| Crystal | Space group | Case | Theory | Remark | Result |
|---|---|---|---|---|---|
| O<sub>6</sub>OsRuSr | P312 | - | HSE06 | doubtful | computed E<sub>g</sub>^dir 1.062 eV; maximum spin magnetic moment on a single atom 1.467 μB |
| Mg5GaSn | P4/mmm | Hg substituting for Ga, 1 in 8 | optB88-vdW | doubtful | electronic density of states near the Fermi level (within about 0.4 eV) 0.285 states/eV per atom |
| Ca<sub>2</sub>Hf<sub>3</sub>O<sub>8</sub> | C2/m | (100) face, 5.2 Å thick | LDA | doubtful: it includes the strain energy of another functional's geometry | specific surface energy 0.85 J/m^2 |
| rock-salt AgCl | - | Te<sub>Cl</sub>, 3.7% Te doping | r2SCAN | doubtful | net spin magnetic moment per cell 1 μB; maximum spin magnetic moment on a single atom 0.222 μB |